With GGA-PBE, we obtain for Ti₂MnOs [Fm3̄m] (at a pressure of 3 GPa) a magnetic moment of 0.1 Bohr magnetons per atom.
With DFT-LDA, we obtain for Mg2TiGeO6 [R3] (-1.6% uniaxial strain along [0001]) a CBM effective mass of 1.28 m0.
Calculations on a sheet of In4Se3S (+2.4% biaxial strain in its plane) with r²SCAN yield a strain energy of 8.970 meV atom⁻¹, a mean in-plane stress (σxx + σyy)/2 (negative in compression) of 1.679 N/m and a hole conductivity effective mass (directional harmonic mean) of 3.719 m0.
Calculations on Cd5Hg2SeTe6 [Imm2] with r2SCAN+D4 (remark: doubtful: it includes the strain energy of another functional's geometry) yield an E_f of -0.5 eV/atom.
With GGA-PBE, we obtain for ordered HfGe₀.₅Si₀.₅O₄ [P3m1] a hole conductivity effective mass (directional harmonic mean) of 1.463 m0.
In experiments on SiC (phase not stated), the formation enthalpy is -65.3 kJ/mol (298 K). With GGA-PBE, we obtain for silicon carbide (SiC) [Cm] an E_f of 0.4 eV/atom.
Calculations on B2NP [R3m] (+0.8% biaxial strain in the (11-20) plane) with PET-MAD-S 1.6 (machine-learned potential) yield an average volume per atom of 9 Å³/atom.
Calculations on Ga₅AlN₆ [Cm] (under biaxial strain of +3% in the (100) plane) with PBEsol+D3(BJ) yield a CBM effective mass of 0.16 m0.
Calculations on VWMo₂S₈ [P3m1] with PBE+D3(BJ) yield an average volume per atom of 17 Å³/atom.
With r²SCAN, we obtain for Bi2Sb2P3I3 [Cm] an electronic density of states near the Fermi level (within about 0.2 eV) of 0.287 states/eV per atom.
With GGA-PBEsol, we obtain for pyrite-type osmium diselenide (under biaxial strain of -1.2% in the (001) plane) a density of 11.23 g/cm³, an average nearest-neighbor distance ⟨dNN⟩ of 2.447 Å, a shortest Os nearest-neighbour distance of 2.447 Å, a longest center-to-vertex distance in the Os coordination polyhedron of 2.465 Å and an εzz (z normal to the (001) plane) of 0.521 %.
Calculations on Ba₂CrVS₆ [P3̄m1] with PET-OMat-S (machine-learned potential) (remark: without LO-TO splitting) yield a highest phonon wavenumber at q = 0 (without LO–TO splitting) of 343 1/cm.
Calculations on ZnWO₃ [R3̄c] ([112̄0] axis strained uniaxially by +0.5%) with GGA-PBEsol yield an average volume per atom of 11 Å³/atom.
With revPBE, we obtain for cobalt gallate (CoGa₂O₄) [Fd3̄m] (+2% strain along the [110] axis, no transverse cell relaxation) a computed direct band gap of 0.875 eV.
With GGA-PBEsol, we obtain for yttrium niobate (YNbO₄) [I4̄m2] (+2% strain along the [110] axis, no transverse cell relaxation) (remark: doubtful) a CBM effective mass of 0.47 m0.
With GGA-PBE, we obtain for Sr₃TiRuO₇ [I4mm] an average volume per atom of 13 Å³/atom.
Calculations on MgSnPbBr6 [P312] (at 6 GPa) with DFT-LDA yield an average volume per atom of 27 Å³/atom.
With PET-OMat-S (machine-learned potential), we obtain for ordered Cd₀.₅Hg₀.₅S₀.₅Se₀.₅ [Pmm2] an E_f of -0.4 eV/atom.
Calculations on ordered InP₀.₅As₀.₅ [P3m1] with GGA-PBE yield a GH of 27.13 GPa, an aggregate Young's modulus Y (VRH) of 69.54 GPa, a second-order elastic constant C11 of 91.89 GPa, a second-order elastic constant C12 of 38.25 GPa, a second-order elastic constant C13 of 27.56 GPa and a second-order elastic constant C33 of 107.6 GPa.
With PET-MAD-S 1.6 (machine-learned potential), we obtain for HfNbN₂ [P6̄m2] a second-order elastic constant C44 of 166.0 GPa, a Poisson's ratio (Voigt–Reuss–Hill average) of 0.196, a vL (polycrystal) of 6.531 km s⁻¹, a vt (polycrystal) of 4.014 km s⁻¹ and a Debye characteristic temperature from elastic data of 592.0 K.
Calculations on ordered Ga₀.₅Al₀.₅BN₂ [P6̄m2] (at a pressure of 2 GPa) with PBE+D3(BJ) yield a volume change of -5.635 %.
Calculations on CrHfCN [P4/mmm] with MACE-MPA-0 (machine-learned potential) yield a second-order elastic constant C44 of 123.1 GPa.
With GGA-PBEsol, we obtain for K₂RbBiI₆ [Fm3̄m] an average volume per atom of 52 Å³/atom.
With r²SCAN, we obtain for V₅B₂Si [I4/mcm] (under biaxial strain of -1% in the (001) plane) an electronic density of states near the Fermi level (within about 0.4 eV) of 0.419 states/eV per atom, a strain energy of 3.908 meV atom⁻¹ and an avg. in-plane stress (+ = tension) of -5.677 GPa.